* rutile MoO2 (P42/mnm): LDA density of states within about 0.2 eV of the Fermi energy 0.820 states/eV per atom, spin polarisation in the vicinity of the Fermi level 29.61 %, largest on-site spin moment 1.274 Bohr magnetons
* zinc blende magnesium selenide (F-43m): PBE aggregate shear-wave velocity VS 2.261 km/s, ΘD (elastic) 252.3 K
* rhombohedral HgLaTe2 (R-3m): LDA lowest zone-centre optic mode frequency (negative when imaginary) 44.60 1/cm
* tetragonal CoNi4Si10 (I4/mmm): SevenNet-l3i5 (machine-learned potential) volume 13.2 Å^3/atom